Computed values

| Compound | Symmetry | Functional | Effective mass of electrons [m₀] |
|---|---|---|---|
| Rb4 Te8 U1 Y3 | R-3m | r²SCAN+rVV10 | 0.51 |
| Ba5 Cl1 Co5 O13 | C2/m | r²SCAN+U | 11.00 |
| Ge2 K1 Lu1 O6 | C2/c | r2SCAN | 0.45 |
| Cl6 Mg1 Mo1 Rb1 | P312 | r²SCAN+U+rVV10 | 6.90 |
| Cd1 Cr4 Fe1 S8 | F-43m | r2SCAN | 1.40 |
| Ba1 Ni1 Np1 O6 | C2 | r²SCAN+U | 37.00 |
| La4Ti5O2S12 | Amm2 | r2SCAN | 3.70 |
| F6 In1 K1 Na2 | R3 | r2SCAN | 0.65 |
| Fe1 Ge1 S1 | P21/c | r2SCAN | 1.50 |
| F6 Pb1 Zn2 | P-31m | r2SCAN | 0.59 |
| B6 Li1 Si1 | Cmce | r2SCAN | 0.59 |
| Np1 Pu1 Rb2 Se4 | P2/m | r²SCAN+rVV10 | 9.20 |
| Ca1 H6 Ir1 Rb1 | F-43m | r2SCAN | 0.70 |
| Mn1 Se5 Sr2 Zr1 | Cmc21 | r²SCAN+rVV10 | 0.57 |
| C1 Mg1 N2 | Pnma | r2SCAN | 0.92 |
| Bi3 Ga5 O12 | Ia-3d | r2SCAN | 2.10 |